First-principles data

formula & space group & functional & calculated band gap Eg [eV] \\
\hline
ZrRhAs & F-43m & DFT-HSE06 & 1.72 \\